Calculated properties

Calculations on VCo3N [Pm-3m] with DFT (PBEsol) yield an a-axis length of 3.700 Å, a crystal density of 7.927 g/cm3, an avg. NN distance rNN of 2.003 Å and a V–neighbour distance averaged over the 12 closest atoms of 2.616 Å.